Simulation summary

When TiCo₆Al₅ in Cmmm is calculated with SevenNet-l3i5 (machine-learned potential), the volume is 12 Å³/atom.